- 4H-SiC (P63mc), O on C's site next to a vacancy of C, on the hexagonal site of C and the quasi-cubic site of C, net spin 0 μB at charge 0 and 1 μB at charge -1, in a metastable form at charge 0: r²SCAN ΔQ (0/-1) 1.00 amu^½ Å, peak atomic displacement for the 0/-1 charge-state pair 0.08 Å
- alpha-Al2O3 (R-3c), Cu at an interstitial site (Cu_i), spin state with total moment 2 μB for defect charge +3 and 1 μB for defect charge +2: HSE06 ΔQ (+3/+2) 1.31 amu^½ Å, peak atomic displacement for the +3/+2 charge-state pair 0.15 Å
- HfZrO4 (Pc), Sc on Hf's site next to a vacancy of O, on the O site with 2 Hf + 1 Zr neighbours at a mean 2.11 Å, net spin 0 μB at charge +1 and 1 μB at charge 0: DD-r2SCAN ΔQ (+1/0) 2.84 amu^½ Å, peak atomic displacement for the +1/0 charge-state pair 0.21 Å